Crystal & Symmetry & System & Theory & Result \\
\hline
Mo$_2$S$_3$Se & P2$_1$/m & 2D slab, 2-layer stack & rev-vdW-DF2 & cleavage energy 0.38 J/m² \\
YAl$_4$N$_5$ & C2/m & Zr substitutional on Al (6-fold site), on 1 of 24 sublattice sites & AM05 & calculated widest gap near the Fermi level 1.609 eV; calculated gap between filled and empty levels 0.000 eV \\